{"formula": "CaF2-type NiSi₂", "case": "temperature: 1200", "xc": "PET-MAD, by classical dynamics", "mean αL (300–1200 K) from uMLIP molecular dynamics [ppm/°C]": 15.8}
{"formula": "BeAl2SnAs4", "sg": "I-4", "case": "temperature: 1200", "xc": "PET-MAD, by classical dynamics", "mean αL (300–1200 K) from uMLIP molecular dynamics [ppm/°C]": 8.2}